Calculated properties

r2SCAN with HSE06 band edges predicts that Te on Sb's site in RhSb2 (P21/c) (site 4e at 0.35 0.64 0.13, in the growth that favours it most) has a formation energy with Fermi level at valence band top (charge +1) of 0.07 eV and a formation energy with Fermi level at valence band top (charge 0) of 0.18 eV. r²SCAN predicts that cubic Sc2O3(110) (outermost layer ScO2, subsurface Sc2O2, from the bulk band edges) has an electron affinity of 1.48 eV.